{"formula": "Si3C2Ge", "sg": "C2", "case": "(100) surface, 5.1 Å film", "xc": "PW91", "remark": "doubtful: it includes the strain energy of another functional's geometry", "specific surface energy [J m⁻²]": 1.05}
{"formula": "WMo3C4", "sg": "P-6m2", "case": "P substituting for C (next to 6 Mo), 1 in 12", "xc": "PBE", "remark": "doubtful: it includes the strain energy of another functional's geometry", "substitutional energy [eV]": 0.46}
{"formula": "NbTaTiC3", "sg": "Imm2", "case": "(010)-oriented surface, 8.9 Å film", "xc": "PBE", "vacuum work function [eV]": 3.65}
{"formula": "Bi2ZnTe4", "sg": "R-3m", "case": "two-dimensional crystal, 1 layer", "xc": "rev-vdW-DF2", "hole effective mass (harmonic mean over directions) [m0]": 0.374}
{"formula": "CrMo3N4", "sg": "P-6m2", "case": "C substitutional on N (next to 6 Mo), 1 in 16", "xc": "PBE", "remark": "doubtful", "substitutional energy [eV]": 0.30}
{"formula": "TaVO5", "sg": "P21/m", "case": "(010) surface, 5.6 Å film", "xc": "PBEsol", "specific surface energy [J m⁻²]": 0.57}
{"formula": "ordered GaP0.5As0.25Sb0.25", "sg": "R3m", "case": "(11-20)-oriented surface, 6.1 Å film", "xc": "PBE", "average nearest-neighbor distance ⟨d_NN⟩ [angstrom]": 2.423, "distance between the top and bottom atomic planes of the slab [angstrom]": 4.996, "minimum interatomic distance [angstrom]": 2.346}
{"formula": "ordered Hf0.5Zr0.5S1.5Se0.5", "case": "P substitutional on S (site 1 of 3) in a sheet, 16.7% P", "xc": "r2SCAN", "vacuum work function [eV]": 6.45}
{"formula": "Ti5Nb3Si8", "sg": "Cmmm", "case": "neutral Nb vacancy (next to 2 Nb, 8 Si and 2 Ti), 32-atom cell", "xc": "r2SCAN", "average outward displacement of the defect's nearest neighbors [angstrom]": -0.117, "largest atomic shift in the host crystal [angstrom]": 0.317}
{"formula": "ordered In0.5Ga0.5AlO3", "sg": "Cm", "xc": "vdW-DF-C09", "hole effective mass (harmonic mean over directions) [m0]": 2.323}
{"formula": "LaLuO3", "sg": "P3m1", "xc": "PBE0@PBE", "calculated E_g^dir [eV]": 6.803, "experimental value": "LaLuO3 (perovskite, Pnma): optical gap 5.6 eV"}
{"formula": "ordered GeS0.5Se0.25Te0.25", "sg": "Cm", "case": "(010)-oriented surface, 5.9 Å film", "xc": "PBE", "EA [eV]": 4.26}
{"formula": "Ti2CS", "sg": "P6_3/mmc", "xc": "r2SCAN", "electronic DOS in a window of about ±0.4 eV centered on the Fermi energy [states/eV per atom]": 0.305}
{"formula": "scacchite (MnCl2)", "sg": "R-3m", "case": "two-dimensional crystal, 2 layers", "xc": "rev-vdW-DF2", "remark": "not the ground state", "cleavage energy [J m⁻²]": 0.21}
{"formula": "FeCuSe2", "sg": "P3m1", "xc": "MACE-MPA-0 (machine-learned potential)", "polycrystalline shear modulus in the Voigt-Reuss-Hill approximation [GPa]": 11.22, "E_Hill [GPa]": 31.53, "C11 [GPa]": 61.81, "C12 [GPa]": 45.34, "C13 [GPa]": 48.34, "C33 [GPa]": 102.4}
{"formula": "Ni2SrAs2", "sg": "Fmmm", "xc": "PBE", "electronic DOS in a window of about ±0.4 eV centered on the Fermi energy [states/eV per atom]": 0.649}